{"compound": "trigonal HfSnS4", "space_group": "P3m1, #156", "system": "As-for-S substitution (site 4 of 4), with 6.25% arsenic", "method": "DFT (LDA)", "remark": "doubtful", "total magnetization of the cell [Bohr magnetons]": 0.246, "maximum local spin moment [Bohr magnetons]": 0.048}
{"compound": "Na3Sc3Ag6As4P2", "space_group": "P321", "system": "neutral Ag-on-As antisite (next to 6 Ag and 3 Na), 36-atom cell", "method": "DFT (PBE)", "remark": "doubtful", "total magnetization of the cell [Bohr magnetons]": 0.139, "maximum local spin moment [Bohr magnetons]": 0.014}
{"compound": "wurtzite AlN", "space_group": "P63mc", "system": "O substituting for N, 1 in 24", "method": "DFT (LDA)", "remark": "doubtful", "total magnetization of the cell [Bohr magnetons]": 0.003, "maximum local spin moment [Bohr magnetons]": 0.000}
{"compound": "willemite-II trisilicon tetranitride", "system": "Al-for-Si substitution, with 16.7% aluminum", "method": "DFT (LDA)", "remark": "doubtful", "total magnetization of the cell [Bohr magnetons]": 0.155, "maximum local spin moment [Bohr magnetons]": 0.024}
{"compound": "beta-magnesium dichloride", "system": "neutral Cl vacancy, 72-atom supercell at +1% (0001) epitaxial strain", "method": "r2SCAN+D4", "total magnetization of the cell [Bohr magnetons]": 1, "maximum local spin moment [Bohr magnetons]": 0.041}
{"compound": "cuprite (dicopper oxide)", "system": "neutral interstitial O, periodic cell with 24 atoms", "method": "DFT (r2SCAN)", "total magnetization of the cell [Bohr magnetons]": 2, "maximum local spin moment [Bohr magnetons]": 0.399}
{"compound": "boron nitride", "system": "neutral N vacancy in a sheet, periodic cell with 32 atoms", "method": "RPBE", "total magnetization of the cell [Bohr magnetons]": 1, "maximum local spin moment [Bohr magnetons]": 0.099}
{"compound": "Si2GeN4", "space_group": "P21/m", "system": "C substituting for N (site 3 of 4), 1 in 16", "method": "DFT (r2SCAN)", "total magnetization of the cell [Bohr magnetons]": 1, "maximum local spin moment [Bohr magnetons]": 0.408}